DFT results

| compound | symmetry | theory | remark | energy relative to the composition-weighted average of RbNa₂AgO₂ and RbNa₂AgS₂ in their Pnnm forms [meV per atom] |
|---|---|---|---|---|
| RbNa2AgSO | Pmn21 | HSE | doubtful: the cell and its end members may not have kept one structure | 19.00 |